Simulation summary

According to r²SCANh, of the electrons alone, at long wavelengths, Al<sub>11</sub>O<sub>15</sub>N (space group P1) has a birefringence of 0.012 and an optical index n of 1.735.
At the phonons alone in r²SCAN, at 300 K level, Ti<sub>6</sub>AlC<sub>4</sub> (space group Cmcm) shows an electronic mean free path ℓ at T = 300 K calculated with r²SCAN of 6.5 nm.
At the evGW0 level, Cs<sub>5</sub>InPb<sub>8</sub> (space group R-3m) shows a computed energy band gap of 0.9 eV.
According to r²SCAN, W<sub>2</sub>ReC<sub>3</sub>(10-10) surface (space group P6<sub>3</sub>/mmc) has an E<sub>surf</sub> of 3.4 J m-2.
At the strained cells' levels (r²SCAN, without spin-orbit coupling) level, Cu<sub>4</sub>MgNb<sub>2</sub>Te<sub>8</sub> (space group I-4m2) (temperature: 600, bands: hse06, carriers: holes, doping: 19) shows a DP constant for holes of 1.4 eV.
According to HSE, Ba3Hg3Sb4 (space group I-43d) has a computed energy band gap of 0.4 eV.
At the r²SCAN level, Hf<sub>2</sub>TaPt<sub>6</sub>(101) surface (space group P4/mmm) shows an E<sub>surf</sub> of 2.4 J m-2.
According to r²SCAN+rVV10, Sn<sub>8</sub>Si<sub>4</sub>TeSe<sub>5</sub>S<sub>10</sub> (space group P1) has a formation energy from the elements of -0.5 eV atom⁻¹.
According to r²SCAN, TaW (space group P4/nmm) has a magnetic moment of 0.0 Bohr magnetons per atom.
At the r²SCAN level, Y<sub>3</sub>Pd<sub>8</sub>Sb<sub>4</sub> (space group Fm-3m) shows a bulk modulus B<sub>0</sub> of 124 GPa.
According to r²SCAN+U, SrCu2O4 (space group Fmmm) has a computed energy band gap of 0.9 eV.
According to G0W0@r²SCAN, Zn<sub>3</sub>GaAl<sub>4</sub> (space group R3m) has a G0W0 electron lifetime at 2 eV of 14.0 fs, a hot-electron inelastic mean free path at 2 eV calculated with G0W0 of 17.3 nm, a hot-electron inelastic mean free path at 5 eV calculated with G0W0 of 4.4 nm, a G0W0 hole lifetime at 2 eV of 13.2 fs and an inelastic mean free path (IMFP) of 2 eV holes from G₀W₀ of 15.5 nm.